Formula	Symmetry	Functional	Minimum Mn–I interatomic distance [Å]	Minimum K–I interatomic distance [Å]
K2Mn3I8	C2/m	r²SCAN+U+rVV10	2.87	3.44